Calculations on an ordered monolayer of the phosphonic acid C12H27O3P (R-PO(OH)2 → RPO3* + H2, R = dodecyl) on clean Al(111) (coverage 4.15 molecules nm⁻², 2 per surface cell) with rev-vdW-DF2 (remark: this kind of calculation missed its lab check) yield a monolayer thickness (from the uncoated surface's top atom to the molecules', not counting H) of 14.1 Å. Calculations on an ordered monolayer of the carboxylic acid C9H18O2 (R-COOH → RCOO* + ½ H2, R = octyl) on unfunctionalized TiC(100) (coverage 3.57 molecules nm⁻², 1 per surface cell) with rev-vdW-DF2 (remark: this kind of calculation missed its lab check) yield a monolayer thickness (from the uncoated surface's top atom to the molecules', not counting H) of 9.3 Å. Calculations on an ordered monolayer of the amine C4H11N (R-NH2 → RNH2*, R = butyl) on bare Ga2O3(010) in its β phase (coverage 1.46 molecules nm⁻², 1 per surface cell) with rev-vdW-DF2 (remark: this kind of calculation missed its lab check) yield a monolayer thickness (from the uncoated surface's top atom to the molecules', not counting H) of 3.8 Å. Calculations on an ordered monolayer of the phosphonic acid C7H9O3P (R-PO(OH)2 → RPO3H* + H*, R = benzyl, H* on a surface anion) on unfunctionalized AlN(10-10) (coverage 3.24 molecules nm⁻², 1 per surface cell) with rev-vdW-DF2 (remark: this kind of calculation missed its lab check; protons moved, so the layer isn't quite the equation's product) yield a monolayer thickness (from the uncoated surface's top atom to the molecules', not counting H) of 6.6 Å.